Simulation summary

| formula | symmetry | system | functional | d_min(Au–C), q = +1 [Å] |
|---|---|---|---|---|
| 3C-silicon carbide | F-43m | gold interstitial | r2SCAN | 2.06 |